Calculated properties

Q: What does r2SCAN give for an In atom (bonded to 5 O; 3.68 Å from the defect) at interstitial H (charge +1; as a hydroxyl; nearest metals Ga at 2.3 Å, Zn at 2.5 Å, Zn at 2.5 Å, In at 2.6 Å and Zn at 2.7 Å) in amorphous-phase InGaZnO4 (remark: not checked against measurements; a learned potential made the glass; without the cell's charged background, about 0.2 eV higher per unit of positive charge; with the core hole its sign may differ)?
A: The In 1s binding energy shift in the initial-state approximation, relative to the In mean in the pristine film is 0.39 eV and the change in the atom's initial-state In 1s binding energy on introducing the defect is 0.12 eV.